| Crystal | Symmetry | System | Method | Remark | Result |
|---|---|---|---|---|---|
| scheelite-type LuVO4 | I41/a | Dy substituting for Lu, 12.5% Dy | r²SCAN | - | total spin magnetic moment of the cell 5 μ_B; largest single-site spin moment (m_max) 4.856 μ_B |
| monoclinic TaNaOCl4 | C2/m, monoclinic | sheet, 1 monolayer | rev-vdW-DF2 | doubtful | directionally averaged hole effective mass (harmonic mean) 1.740 mₑ |
| orthorhombic CaBaSi(010) surface | Pnma, orthorhombic | 10.0 Å thick | GGA-PBEsol | - | electron affinity χ 2.3 eV |
| BaGa3Al | I4mm | (100) surface, 11.4 Å film | r²SCAN | - | WF 3.5 eV |